r2SCAN predicts that near-interface N_O in an a-HfO$_2$/a-In$_2$O$_3$ stack (5.5 angstroms inside the In$_2$O$_3$ (amorphous) from interface 1) (remark: one site in one model; a metastable level in HSE06; the glass itself may hold the carrier; includes a wider rearrangement of the stack; a lower state of another sort isn't counted; an unsure charge correction; the same calculation in HSE06 missed its lab check) has a trap energy E$_T$ − E$_V$ for the +6/+5 transition, with respect to the a-In$_2$O$_3$ valence band of 0.21 eV.